Within rev-vdW-DF2, Ag2SSnTe2 (space group Cmc21, no. 36) is found to have a computed E_gap of 0.0 eV.